Computed values

Y<sub>8</sub>IrGa<sub>2</sub> in C2/m / r2SCAN / atomic volume 26.9 Å³/atom
CoRu<sub>3</sub> in P6<sub>3</sub>/mmc / r2SCAN / atomic volume 12.8 Å³/atom
La<sub>3</sub>Mn<sub>4</sub>Sn<sub>4</sub> in Immm / r2SCAN / atomic volume 24.8 Å³/atom
Ba<sub>2</sub>TbInS<sub>5</sub> in Cmc2<sub>1</sub> / r²SCAN+rVV10 / atomic volume 26.6 Å³/atom